Computed values

Calculations on SnMo₃ in P6₃/mmc with LAK (remark: doubtful: it includes the strain energy of another functional's geometry) yield a ΔEf of 0.3 eV per atom. Calculations on Hf₃PbSe₈ in Cmmm (+0.75% uniaxial strain along [010]) with RPBE yield a near-Fermi-level density of states (DOS, window half-width ≈ 0.4 eV) of 0.431 states/eV per atom. Calculations on Pb2ZrSnO6 in Amm2 (-3% biaxial strain in the (100) plane) with GGA-PBEsol (remark: doubtful) yield an electron band mass of 0.33 m_e. With GGA-PBEsol, we obtain for TiSnBa₂O₆ in Amm2 (+1% biaxial strain in the (001) plane) a lattice parameter a of 8.128 Å, a lattice constant b of 5.838 Å, a unit-cell edge length c of 5.771 Å, a ρ of 6.514 g/cm3, an average nearest-neighbor distance of 2.126 Å and a distance from titanium to the closest atom in its first coordination shell of 1.852 Å.